First-principles data

Ga3AlP2As2 [P1], Cd substituting for Al, 1 in 4 by LDA (remark: doubtful: it includes the strain energy of another functional's geometry) => ΔE_sub 1.78 eV
AlAs₂GaIn₄P₄ [P2], substitutional silicon impurity at the arsenic site, substituted fraction x = 1/4 by revPBE (remark: doubtful) => net spin magnetisation per cell 0.330 Bohr magnetons, highest spin magnetic moment among all atomic sites 0.118 Bohr magnetons
(010)-oriented CoGeNiSi surface [Pmc2₁], slab thickness = 17.5 Å by PBEsol => electronic density of states near the Fermi level (within about 0.2 eV) 0.355 states/eV per atom
(10-10)-oriented Al₅GaN₆ surface [P31m], slab thickness = 9.4 Å by LDA (remark: doubtful: it includes the strain energy of another functional's geometry) => surface energy γ 2.55 J m⁻²
(100)-oriented BrClTi surface [P4/nmm], slab thickness = 6.6 Å by LDA => surface energy γ 0.40 J m⁻²
AlCNbTi [P-3m1] by PBEsol => cell parameter a 3.063 angstrom, cell parameter along the c axis 13.77 angstrom
C₃HfTa₂ [P-3m1], substitutional tungsten impurity at the hafnium site, substituted fraction x = 1/4 by PBE => cell parameter a 3.191 angstrom, cell parameter along the c axis 7.800 angstrom, ⟨dNN⟩ (dopant site, 6-fold coordination) 2.248 angstrom, per-atom volume change ΔV/V0 -1.620 %
Na₂O₃Zn₂ [P2₁/c], neutral missing zinc atom, supercell of 28 atoms by r2SCAN => calculated largest gap near EF 1.782 eV, calculated energy separation between the highest filled and lowest empty states 0.038 eV
ordered Hf₀.₅Ti₀.₅Te₂ [P-3m1] by PBE+D3(BJ) => cell parameter a 3.793 angstrom, cell parameter along the c axis 12.93 angstrom
MoRu2IrO8 [Pm] by PBEsol (remark: doubtful: the cell isn't fully relaxed) => total magnetic moment per atom 0.00 μB/atom
(11-20)-oriented As₂Ga₃Sb surface [P3m1], slab thickness = 6.2 Å by PBEsol => VBM depth below vacuum 4.90 eV
ordered In₀.₂₅Ga₀.₅Al₀.₂₅P [P-4m2] by HSE06@PBE => calculated largest gap near EF 2.130 eV, calculated energy separation between the highest filled and lowest empty states 2.130 eV
CdHgZnSe3 [P3m1] by Stillinger-Weber (force field) => average volume per atom 26.0 Å3/atom
Ag [Fm-3m], (111) surface, 9.6 Å film by revPBE => electronic density of states near the Fermi level (within about 0.2 eV) 0.296 states/eV per atom
IrSi [P213], neutral Si vacancy, 32-atom cell by PBEsol => calculated energy separation between the highest filled and lowest empty states 0.000 eV
Co₃NiSi₄ [R3] by PBE => electronic density of states near the Fermi level (within about 0.4 eV) 0.353 states/eV per atom
(110)-oriented CoFePd surface [I4mm], slab thickness = 9.7 Å by EAM (force field) => surface energy γ 1.80 J m⁻²
(100)-oriented Bi₂Ca₂OSr₂ surface [Imm2], slab thickness = 12.0 Å by PBE+D3 (remark: doubtful) => WF 2.44 eV
ordered Sn₀.₃₇₅Si₀.₆₂₅ [P-43m], neutral tin antisite on the silicon site (next to 1 Si and 3 Sn), supercell of 32 atoms by r2SCAN => mean radial displacement of the defect's first coordination shell (positive outward) 0.162 angstrom, largest displacement of a host atom 0.171 angstrom
(11-20)-oriented As₃Ga₂In surface [P3m1], slab thickness = 8.4 Å by WC (remark: doubtful: it includes the strain energy of another functional's geometry) => surface energy γ 0.59 J m⁻²
Hf4C3N [Pm-3m], Ti substituting for Hf (next to 4 C and 2 N), 1 in 16 by PBEsol => ΔE_sub 0.61 eV
diamond cubic Si [Fd-3m], (001) surface, 16.3 Å film, hydrogen-capped by PW91 => VBM depth below vacuum 4.92 eV
(11-20)-oriented Al₂NP surface [R-3m], slab thickness = 6.3 Å by r2SCAN (remark: doubtful) => electronic density of states near the Fermi level (within about 0.2 eV) 0.129 states/eV per atom
As₃RbZn₄ [P4/mmm], substitutional gallium impurity at the zinc site, doped with 12.5% gallium by AM05 => calculated energy separation between the highest filled and lowest empty states 0.000 eV